Simulation summary

Calculations on a N substitutional on Se (N$_\text{Se}$) in GeAsSe (Pnna, orthorhombic) with hybrid DFT (HSE06) yield a free-to-bound emission linewidth at 300 K (electron capture in charge state 0) of 0.35 eV.
With r²SCAN with HSE06 band edges, we obtain for Al on Mg's site in geikielite (MgTiO3) (R-3) (remark: further charges may be stable) a photoluminescence linewidth at 300 K for recombination of a valence-band hole with the defect in charge state 0 of 0.64 eV.
Calculations on F on Te's site in La2Ag2O2TeSe (P4mm) with r²SCAN with HSE06 band edges (remark: further charges may be stable) yield a free-to-bound emission linewidth at 300 K (electron capture in charge state +1) of 0.39 eV.
Calculations on a Se-on-Si antisite (Se$_\text{Si}$) in AgAlSiSe$_{4}$ (I$\bar{4}$, tetragonal) with r²SCAN+rVV10 with HSE06 band edges (remark: further charges may be stable) yield a photoluminescence linewidth at 300 K for recombination of a valence-band hole with the defect in charge state -1 of 0.41 eV.
With r²SCAN with HSE06 band edges, we obtain for a H interstitial defect (H$_\text{i}$) in monoclinic wolframite ScNbO$_{4}$ (remark: further charges may be stable) a photoluminescence linewidth at 300 K for recombination of a valence-band hole with the defect in charge state 0 of 0.66 eV.
Calculations on a Cs-on-Na antisite (Cs$_\text{Na}$) in double perovskite Cs$_{2}$NaErCl$_{6}$ with r²SCAN+rVV10 with HSE06 band edges (remark: further charges may be stable) yield a free-to-bound emission linewidth at 300 K (electron capture in charge state +1) of 0.72 eV.
Calculations on a N substitutional on O (N$_\text{O}$) in La$_{2}$Hf$_{2}$O$_{7}$ pyrochlore (site 8a at 0.12 0.12 0.12) with r²SCAN with HSE06 band edges yield a free-to-bound emission linewidth at 300 K (electron capture in charge state 0) of 0.58 eV.
Calculations on an As-on-Ga antisite (As$_\text{Ga}$) in chalcopyrite In$_{0.5}$Ga$_{0.5}$As with r²SCAN+rVV10 with HSE06 band edges (remark: further charges may be stable) yield a free-to-bound emission linewidth at 300 K (electron capture in charge state +2) of 0.23 eV.